First-principles data

Compound	Space group	Functional	Remark	ΔE<sub>mix</sub> vs. C2/m SrCa<sub>5</sub>O<sub>6</sub> and C2/m SrCd<sub>5</sub>O<sub>6</sub> [meV per atom]
SrCa<sub>2</sub>Cd<sub>3</sub>O<sub>6</sub>	C2/m	WC	doubtful: it includes the strain energy of another functional's geometry	-12.25